{"compound": "GaSi₆P", "space_group": "#160", "method": "DFT-r2SCAN", "modulus of elasticity in shear [GPa]": 65, "Young's modulus [GPa]": 157}
{"compound": "Na2Hf2Ti2O9", "space_group": "P-3c1", "method": "DFT-r2SCAN", "modulus of elasticity in shear [GPa]": 46.7, "Young's modulus [GPa]": 122}
{"compound": "ScSbSe₃", "space_group": "#43", "method": "r2SCAN+rVV10", "modulus of elasticity in shear [GPa]": 20, "Young's modulus [GPa]": 48}
{"compound": "ZrNi₄As₂", "space_group": "#136", "method": "DFT-r2SCAN", "modulus of elasticity in shear [GPa]": 72, "Young's modulus [GPa]": 192}
{"compound": "Sc4RhSn4", "space_group": "C2/m", "method": "DFT-r2SCAN", "modulus of elasticity in shear [GPa]": 34, "Young's modulus [GPa]": 91}
{"compound": "perovskite CaNiH₃", "method": "DFT-r2SCAN", "modulus of elasticity in shear [GPa]": 60, "Young's modulus [GPa]": 151}
{"compound": "LaAlN₂", "space_group": "#152", "method": "r2SCAN+rVV10", "modulus of elasticity in shear [GPa]": 87, "Young's modulus [GPa]": 219}
{"compound": "V₄RuAu₂", "space_group": "#139", "method": "DFT-r2SCAN", "modulus of elasticity in shear [GPa]": 77, "Young's modulus [GPa]": 203}
{"compound": "SrSmMnO₄", "space_group": "#107", "method": "r2SCAN+U", "modulus of elasticity in shear [GPa]": 76, "Young's modulus [GPa]": 196}
{"compound": "CaZr₂N₃", "space_group": "#164", "method": "DFT-r2SCAN", "modulus of elasticity in shear [GPa]": 147, "Young's modulus [GPa]": 355}
{"compound": "Na₂La₁₄Ge₇Te₈", "space_group": "#166", "method": "DFT-r2SCAN", "modulus of elasticity in shear [GPa]": 30, "Young's modulus [GPa]": 76}
{"compound": "KSr₂VO₅", "space_group": "#140", "method": "DFT-PBEsol", "modulus of elasticity in shear [GPa]": 41, "Young's modulus [GPa]": 101}
{"compound": "copper titanate", "space_group": "#2", "method": "r2SCAN+U", "modulus of elasticity in shear [GPa]": 69, "Young's modulus [GPa]": 179}
{"compound": "CoGa3O6", "space_group": "P21/m", "method": "DFT-r2SCAN", "modulus of elasticity in shear [GPa]": 86, "Young's modulus [GPa]": 225}
{"compound": "NbRh", "space_group": "#123", "method": "DFT-r2SCAN", "modulus of elasticity in shear [GPa]": 81, "Young's modulus [GPa]": 218}
{"compound": "Pb₁₅TiO₁₇", "space_group": "#25", "method": "r2SCAN+rVV10", "modulus of elasticity in shear [GPa]": 22, "Young's modulus [GPa]": 55}